Simulation summary

La3CoBi (Pnma) by r2SCAN+rVV10 -> average partial charge on lanthanum by Bader partitioning 1.10 e, average partial charge on cobalt by Bader partitioning -1.66 e, average partial charge on bismuth by Bader partitioning -1.63 e